methylated amorphous SiO2 (a model of SiOCH), with 2.8 Si-CH3 and 1.4 OH per nm², reaction [C4H10O3Si]H* + RuO4 → [C4H10O3Si]RuO3(OH)* at a full inhibitor layer of butyltrihydroxysilane (bound by Si(nBu)(OH)3 → SiC4H11O3* + H*; 2.8 per nm²), less one molecule per cell,, 1.45 nm² cell, gas at 10 Pa by transition-state theory on HSE06-D3(BJ)//r2SCAN+rVV10 (remark: not checked against measurements; an unconfirmed saddle; its electronic state is in doubt; one patch of a glass that a learned potential made; the product can fall back, so it assumes a further step that takes 1 s; the slab may have a lower form; with estimated vibrations) -> lg(r_net / s⁻¹) per site, competing pathways excluded, T = 150 °C -19.0, lg(r_net / s⁻¹) per site, competing pathways excluded, T = 250 °C -17.9, lg(r_net / s⁻¹) per site, competing pathways excluded, T = 350 °C -17.0
a-Si3N4 slab terminated by NH2 (4.3 nm⁻²) and NH (4.3 nm⁻²), reaction N-H* + HfCl4 → N-HfCl3* + HCl at a full inhibitor layer of acetic acid (bound by AcOH + NH2* → C2H3O2* + NH3; 4.3 per nm²), less one molecule per cell,, 1.16 nm² cell, gas at 10 Pa by transition-state theory on optB88-vdW//r2SCAN+rVV10 (remark: not checked against measurements; its edge-sharing tetrahedra may be unusually reactive; one patch of a glass that a learned potential made; the slab has a lower form; with estimated vibrations) -> lg(r_net / s⁻¹) per site, competing pathways excluded, T = 150 °C -5.0, lg(r_net / s⁻¹) per site, competing pathways excluded, T = 250 °C -1.6, lg(r_net / s⁻¹) per site, competing pathways excluded, T = 350 °C 0.8
a-HfO2 with a surface OH coverage of 6.7 per nm², reaction O-[C4H12NSi]* + Hf(MeCp)2Me2 → O-Hf(MeCp)2Me* + [C4H12NSi]Me (Hf(MeCp)2Me2 = dimethylbis(methylcyclopentadienyl)hafnium) at a full inhibitor layer of bis(dimethylamino)dimethylsilane (bound by SiMe2(NMe2)2 + H* → SiC4H12N* + C2H7N; 1.7 per nm²), 1.19 nm² cell, gas at 10 Pa by transition-state theory on r2SCAN+rVV10 (remark: not checked against measurements; crowded by its periodic images; from a constrained structure, not a true saddle; one patch of a glass that a learned potential made; other bonds change too; the final products' energy is unknown; with estimated vibrations) -> lg(r_net / s⁻¹) per site, competing pathways excluded, T = 150 °C -39.8, lg(r_net / s⁻¹) per site, competing pathways excluded, T = 250 °C -32.8, lg(r_net / s⁻¹) per site, competing pathways excluded, T = 350 °C -28.0
a-Al2O3 with a surface OH coverage of 7.2 per nm², reaction O-H* + MoO2Cl2 → O-MoO2Cl* + HCl at a full inhibitor layer of benzenethiol (bound by PhSH + OH* → C6H5S* + H2O; 2.7 per nm²), less one molecule per cell,, 1.11 nm² cell, gas at 10 Pa by transition-state theory on optB88-vdW//r2SCAN+rVV10 (remark: not checked against measurements; one patch of a glass that a learned potential made; the slab has a lower form; with estimated vibrations) -> lg(r_net / s⁻¹) per site, competing pathways excluded, T = 250 °C -1.4, lg(r_net / s⁻¹) per site, competing pathways excluded, T = 400 °C -1.1, lg(r_net / s⁻¹) per site, competing pathways excluded, T = 550 °C -0.9
bare (110) face of tungsten, reaction SiMe3Cl → C3H8ClSi* + H* (by C-H scission; SiMe3Cl = chlorotrimethylsilane), 1.13 nm² cell, gas at 10 Pa by transition-state theory on rev-vdW-DF2//r2SCAN+rVV10 (remark: this method missed its lab check on sticking probabilities; assumes that the H is carried off; with estimated vibrations) -> lg(r_net / s⁻¹) per site, competing pathways excluded, T = 150 °C 2.2, lg(r_net / s⁻¹) per site, competing pathways excluded, T = 250 °C 1.9, lg(r_net / s⁻¹) per site, competing pathways excluded, T = 350 °C 1.7, lg(r_net / s⁻¹) per site, competing pathways excluded, T = 450 °C 1.5
bare (0001) face of ruthenium, reaction Hf(OiPr)4 → C12H27HfO4* + H* (by C-H scission; Hf(OiPr)4 = tetraisopropoxohafnium) at a full inhibitor layer of butanethiol (bound by BuSH → C4H9S* + ½ H2; 5.7 per nm²), less one molecule per cell,, 1.57 nm² cell, gas at 10 Pa by transition-state theory on r2SCAN+rVV10 (remark: not checked against measurements; an unconfirmed saddle; assumes that the H is carried off; with estimated vibrations) -> lg(r_net / s⁻¹) per site, competing pathways excluded, T = 150 °C -4.7, lg(r_net / s⁻¹) per site, competing pathways excluded, T = 250 °C -4.7, lg(r_net / s⁻¹) per site, competing pathways excluded, T = 350 °C -4.7
bare (111) face of copper, reaction Zr(NMe2)4 → Zr(NMe2)3* + NMe2* (Zr(NMe2)4 = tetrakis(dimethylamido)zirconium) at a full inhibitor layer of acetylacetone (enol) (bound by Hacac → C5H7O2* + ½ H2; 2.7 per nm²), 1.48 nm² cell, gas at 10 Pa by transition-state theory on rev-vdW-DF2//r2SCAN+rVV10 (remark: not checked against measurements; a higher saddle may lie on the way; a product has no bond to the surface, and might desorb; from a constrained structure, not a true saddle; includes a rearrangement of the surface; the inhibitors move aside, over an unknown barrier; with estimated vibrations) -> lg(r_net / s⁻¹) per site, competing pathways excluded, T = 150 °C -11.9, lg(r_net / s⁻¹) per site, competing pathways excluded, T = 250 °C -10.8, lg(r_net / s⁻¹) per site, competing pathways excluded, T = 350 °C -10.0
bare (110) face of molybdenum, reaction [CHO2]* + Mo(CO)6 → [CHO2]Mo(CO)5* + CO at a full inhibitor layer of HCOOH (bound by HCOOH → CHO2* + ½ H2; 7.2 per nm²), less one molecule per cell,, 1.54 nm² cell, gas at 10 Pa by transition-state theory on rev-vdW-DF2//r2SCAN+rVV10 (remark: not checked against measurements; with estimated vibrations) -> lg(r_net / s⁻¹) per site, competing pathways excluded, T = 150 °C -14.2, lg(r_net / s⁻¹) per site, competing pathways excluded, T = 250 °C -11.9, lg(r_net / s⁻¹) per site, competing pathways excluded, T = 350 °C -10.3